{"compound": "monoclinic Al4Zr2C5", "space_group": "C2/m", "system": "S replacing C (S_C) (next to 6 Zr), 1 in every 15 substituted", "method": "TASK", "DOS within ~0.4 eV of EF [states/eV per atom]": 0.116}
{"compound": "monoclinic La3Co2Ga3", "space_group": "C2/m", "system": "(010) surface, slab thickness = 4.4 Å", "method": "HSE06 hybrid DFT", "remark": "doubtful: it includes the strain energy of another functional's geometry", "γ_surf [J m⁻²]": 1.11}
{"compound": "tetragonal Sr4PbSe5", "space_group": "I4/m", "system": "(100) surface, slab thickness = 9.8 Å", "method": "r²SCAN+rVV10", "E_vac − E_VBM [eV]": 4.44}
{"compound": "Mg3YCu3", "space_group": "P63/m", "system": "(0001) surface, 8.7 Å film", "method": "r2SCAN meta-GGA", "DOS within ~0.2 eV of EF [states/eV per atom]": 0.581}
{"compound": "rhombohedral Sr2PdAl", "space_group": "R3m", "system": "(11-20) surface, slab thickness = 4.4 Å", "method": "DFT (PBEsol)", "remark": "doubtful", "DOS within ~0.2 eV of EF [states/eV per atom]": 0.781}
{"compound": "orthorhombic Cu2O3", "space_group": "Fdd2", "system": "(110) surface, slab thickness = 7.5 Å", "method": "r2SCAN meta-GGA", "γ_surf [J m⁻²]": 1.17}
{"compound": "hexagonal Zr4SnC2Se", "space_group": "P-6m2", "system": "neutral Se antisite on the C site (Se_C), 32 atoms per supercell, pure elements as reference", "method": "DFT (PBEsol)", "formation energy E_f [eV]": 1.14}
{"compound": "Al3GaSb3As", "space_group": "R3m", "method": "r2SCAN meta-GGA", "directionally averaged hole effective mass (harmonic mean) [m₀]": 0.193, "G_Hill [GPa]": 35.50, "E_VRH [GPa]": 88.81, "ΔE_mix vs. P-43m Al3GaSb4 and P-43m Al3GaAs4 [meV atom⁻¹]": 26.73, "Hill-averaged Poisson ratio": 0.251, "empirical Vickers hardness estimate [GPa]": 5.361}
{"compound": "orthorhombic FeCoSi", "space_group": "Pnma", "system": "(010) surface, slab thickness = 7.4 Å", "method": "HSE06 hybrid DFT", "remark": "doubtful: it includes the strain energy of another functional's geometry", "γ_surf [J m⁻²]": 1.02}
{"compound": "6H-zinc sulfide", "system": "boron dopant on a zinc site (site 2 of 3), 1/18 substitution", "method": "N12", "remark": "doubtful", "M_tot per cell [μ_B]": 0.202, "max. atomic spin moment ms [μ_B]": 0.019}
{"compound": "hexagonal MnFeAs", "space_group": "P-62m", "system": "(10-10) surface, slab thickness = 10.7 Å", "method": "HISS", "remark": "doubtful: it includes the strain energy of another functional's geometry", "γ_surf [J m⁻²]": 0.49}
{"compound": "orthorhombic LaBrI2", "space_group": "Cmcm", "method": "rVV10", "remark": "without LO-TO splitting", "highest Γ-point phonon frequency [cm^-1]": 156}